compound; case; method; remark; atomic binding energy to the surface, referenced to the atom in vacuum (positive if bound) [eV]
Nb adatom (single) on α-cristobalite SiO₂(101), F density 4.9 nm⁻²; unreacted with the surface; HSE06+D3(BJ)//r2SCAN+rVV10; "the same calculation in r2SCAN+rVV10 missed its lab check; rests on an intact structure that is metastable against reacting with the surface"; 0.45